Simulation summary

AgZnBeAlTe4 in Pc, carriers: holes by HSE06 with spin-orbit coupling where it matters, at 300 K -> m*_DOS,h (HSE06) 0.48 m_e
ordered CuAlTe₁.₅Se₀.₅ in C2, carriers: holes by HSE06 with spin-orbit coupling where it matters, at 300 K -> m*_DOS,h (HSE06) 0.52 m_e
CuAlTe₂ in Pmc2₁, carriers: holes by HSE06 with spin-orbit coupling where it matters, at 300 K -> m*_DOS,h (HSE06) 0.43 m_e
chalcopyrite MgSiAs₂ by HSE06 with spin-orbit coupling where it matters, at 300 K -> m*_DOS,h (HSE06) 0.36 m_e
CaMg₃Te₄ in R3̄m by HSE06 with spin-orbit coupling where it matters, at 300 K -> m*_DOS,h (HSE06) 0.57 m_e
TmAgSe₂ in P4̄2₁m by HSE06 with spin-orbit coupling where it matters, at 300 K (remark: without spin-orbit coupling) -> m*_DOS,h (HSE06) 0.50 m_e
Th₂N₂Te in I4/mmm by HSE06 with spin-orbit coupling where it matters, at 300 K -> m*_DOS,h (HSE06) 0.41 m_e
ordered BeGe₀.₅Si₀.₅P₂ in I4̄ by HSE06 with spin-orbit coupling where it matters, at 300 K -> m*_DOS,h (HSE06) 0.68 m_e
Zn4GaAlAs2Se4 in P2, carriers: holes by HSE06 with spin-orbit coupling where it matters, at 300 K -> m*_DOS,h (HSE06) 0.66 m_e
ZnBeS₂ in Pna2₁ by HSE06 with spin-orbit coupling where it matters, at 300 K -> m*_DOS,h (HSE06) 1.01 m_e
Mg₄As₂Te in I4̄m2 by HSE06 with spin-orbit coupling where it matters, at 300 K -> m*_DOS,h (HSE06) 0.75 m_e
zinc-blende AlAs in F-43m by HSE06 with spin-orbit coupling where it matters, at 300 K -> m*_DOS,h (HSE06) 0.92 m_e
AgHg₂BS₄ in Pmn2₁ by HSE06 with spin-orbit coupling where it matters, at 300 K -> m*_DOS,h (HSE06) 1.65 m_e
Mg₂ZnBeTe₄ in Pmn2₁, carriers: holes by HSE06 with spin-orbit coupling where it matters, at 300 K -> m*_DOS,h (HSE06) 0.58 m_e
BaCdTe₂ in I4/mcm by HSE06 with spin-orbit coupling where it matters, at 300 K -> m*_DOS,h (HSE06) 0.49 m_e
Al₃PSe₃ in Pmm2 by HSE06 with spin-orbit coupling where it matters, at 300 K -> m*_DOS,h (HSE06) 2.02 m_e
MgZnBe3Se3S2 in Cmc21, carriers: holes by HSE06 with spin-orbit coupling where it matters, at 300 K -> m*_DOS,h (HSE06) 1.21 m_e
ordered ZnBe₂Se₀.₅S₂.₅ in Cm by HSE06 with spin-orbit coupling where it matters, at 300 K -> m*_DOS,h (HSE06) 0.79 m_e
CdBeTe₂ in Pna2₁, carriers: holes by HSE06 with spin-orbit coupling where it matters, at 300 K -> m*_DOS,h (HSE06) 0.45 m_e
Zn3N2 in Ia-3 by HSE06 with spin-orbit coupling where it matters, at 300 K -> m*_DOS,h (HSE06) 2.18 m_e
rock salt GaN by HSE06 with spin-orbit coupling where it matters, at 300 K -> m*_DOS,h (HSE06) 5.40 m_e
In₂Se₂S in I4₁md by HSE06 with spin-orbit coupling where it matters, at 300 K -> m*_DOS,h (HSE06) 0.83 m_e
BaIr₂S₄ in P2₁/m, carriers: holes by HSE06 with spin-orbit coupling where it matters, at 300 K -> m*_DOS,h (HSE06) 4.36 m_e
ordered Mg₀.₂₅Cd₀.₂₅Zn₀.₅BeTe₂ in P4̄, carriers: holes by HSE06 with spin-orbit coupling where it matters, at 300 K -> m*_DOS,h (HSE06) 0.79 m_e